Computed values

Q: What does r2SCAN+rVV10 give for CrPoI (P-3m1)?
A: The bulk modulus is 27 GPa.

Q: What does r2SCAN meta-GGA give for Co19NiAl15 (I4) (remark: the magnetic order is undecided)?
A: The ferromagnetic stabilization energy relative to the lowest competing magnetic order is -1 meV per magnetic atom.

Q: What does r2SCAN meta-GGA give for NbAuSn2 (Amm2)?
A: The heat of formation is -0.07 eV per atom.

Task: estimate the r2SCAN+rVV10 result for Mn5AgAs2 (Amm2).
Answer: computed band-gap energy 0.00 eV